First-principles data

Ta2Nb3N5 in P-6m2, neutral Nb vacancy (site 2 of 2), 40-atom cell by GGA-PBEsol => average outward breathing displacement of the defect's nearest neighbours 0.077 Å, largest displacement magnitude among host-lattice atoms 0.156 Å
Pt5TlSi in P4/mmm, indium substitutional on thallium, ε_biaxial = +2.25%, strain plane (001) in the ordered-cell basis, doping level 1/4 by PET-MAD-S 1.6 (machine-learned potential) => substitutional energy -1.45 eV
BiF3(0 1 0) surface in Pnma, slab thickness = 10.8 Å by HSE06@PBE => calculated energy band gap 6.06 eV
CrB-type NiB(0 0 1) surface, slab thickness = 10.4 Å by GGA-PBEsol => mean nearest-neighbour distance 1.929 Å, slab thickness between the outermost nuclei 8.827 Å, min. internuclear distance 1.786 Å
TiNbN2 in I41/amd, (001) surface, 8.6 Å film by GGA-PBEsol => E_vac − E_F 2.96 eV
WSeTe in P-3m1, neutral selenium vacancy, 24 atoms/cell by HSE06@PBE => calculated largest energy gap near the Fermi level 0.889 eV, calculated gap between the highest occupied and lowest unoccupied levels 0.889 eV
zinc-blende AlP in F-43m by GGA-PBE => V/N 20.9 Å3/atom
ordered In0.5Al0.5Sb in R3m by PBE0@PBE => calculated largest energy gap near the Fermi level 1.891 eV, calculated gap between the highest occupied and lowest unoccupied levels 1.891 eV
BaPbSn2O6(1 0 0) surface in I-42m, slab thickness = 8.8 Å by GGA-PBE => E_vac − E_VBM 5.73 eV
GeS2, neutral Ge-on-S antisite in a sheet, 36-atom cell by GGA-PBE (remark: doubtful) => electron affinity 4.39 eV
ScN in Fm-3m, neutral scandium vacancy, 32 atoms/cell by LDA => average outward breathing displacement of the defect's nearest neighbours 0.123 Å, largest displacement magnitude among host-lattice atoms 0.123 Å
tetragonal SiS2 by HSE06@PBE => calculated energy band gap 4.33 eV
TiVCo2Si2(0 1 0) surface in P21/m, slab thickness = 5.5 Å by GGA-PBEsol => E_vac − E_F 4.73 eV
beta-Ge3N4 in P63/m, (0001) surface, 6.2 Å film by HSE06@PBE => electron affinity 4.92 eV
ordered InP0.75Sb0.25 in I-42m by PBE+D3(BJ) => E_f -0.14 eV atom⁻¹
Mg2CdZnSO3 in Pm by GGA-PBEsol => electron band mass 0.22 m0